| formula | symmetry | theory | permittivity at 633 nm (ε1) | permittivity at 633 nm (ε2) |
|---|---|---|---|---|
| Ga1 Rh5 Ta4 | Pmmm, no. 47 | r2SCAN | 1.3 | 25 |
| As1 Rh2 Si1 | Pmn2$_1$, no. 31 | r2SCAN | 16 | 18 |
| La2Ir5Cu5 | Pmmm | r2SCAN | -7.2 | 24 |
| Ag1 Ga8 Pd2 | C2/m, no. 12 | r2SCAN | -18 | 34 |
| Hf1 Mn5 Nb4 | P4/mmm, no. 123 | r2SCAN | 18 | 43 |
| La2RhIrSn4 | Amm2 | r2SCAN | 1.4 | 16 |
| MgSn3 | I4/mmm | r2SCAN | -41 | 31 |
| Sc2RhIrIn4 | Amm2 | r2SCAN | 4.1 | 24 |
| Bi1 Sb1 Sn1 | P3m1, no. 156 | r²SCAN+rVV10 | -37 | 8.9 |
| Ca1 Mo1 P2 Ru1 | I$\bar{4}$m2, no. 119 | r2SCAN | 1.7 | 13 |
| Ba1 La1 Pt2 Sb2 | P$\bar{3}$m1, no. 164 | r²SCAN+rVV10 | 1.4 | 9.1 |
| Ir3 Ta1 Zr2 | Immm, no. 71 | r2SCAN | 12 | 22 |
| Ag3 Cu1 La2 Sn4 | P$\bar{4}$m2, no. 115 | r2SCAN | -0.47 | 19 |
| Ni1 Y2 Zn16 | R3m, no. 160 | r2SCAN | -3.4 | 21 |
| Mg3Ag13 | P4mm | r2SCAN | -18 | 2.0 |
| Bi1 Ga1 Mg6 | Amm2, no. 38 | r2SCAN | -24 | 27 |